[r2SCAN+U] RbVWCl6 (space group P3m1): volume = 29.5 Å³ per atom
[r²SCAN] ordered Sr₁.₅Ca₀.₅Bi (space group Immm): computed least direct gap = 0.08 eV
[GGA-PBE] K2NiAs2 (space group Immm): largest atomic moment = 0.40 μB, magnetisation = 0.00 T, size of the spin polarisation at Fermi level = 0.0 %, lead of parallel spins over the best other order = -12 meV per magnetic atom
[GGA-PBE] EuPd₃Si₂ (space group P6/mmm): volume = 17.8 Å³ per atom
[r2SCAN+U+rVV10] VRe₂O₉ (space group Cmc2₁): energy of formation = -1.90 eV per atom
[GGA-PBE] Ti3B4C (space group R-3m): energy of formation = -1.00 eV per atom
[r²SCAN] CoMn2O4 (space group I41/amd): energy of formation = -1.85 eV per atom
[r2SCAN+rVV10] ThSe₂ (space group P6̄2m): net moment = 0.00 μB per atom
[r²SCAN] BaIrSi₃ (space group I4mm): computed band gap = 0.00 eV
[r2SCAN+D4, harmonic] PSF₃ (space group Pnma): lowest optical phonon at Γ (negative if imaginary) by r2SCAN = 5 cm⁻¹, highest phonon at Γ without the LO shift by r2SCAN = 1011 cm⁻¹, lowest phonon among the waves that double the cell (negative if imaginary) by r2SCAN = 5 cm⁻¹, most imaginary phonon (negative, or 0 if there is none) by r2SCAN = 0 cm⁻¹, top of the phonon spectrum by r2SCAN = 1020 cm⁻¹, mean phonon frequency by r2SCAN = 374 cm⁻¹
[r²SCAN] LiSrN2 (space group Pnma) (remark: the magnetic order is undecided): net moment = 0.23 μB per atom
[HSE] SrCu₂SiS₄ (space group I4̄2m): computed band gap = 2.42 eV [measured: SrCu2SiS4 (trigonal): band gap 3.4 eV]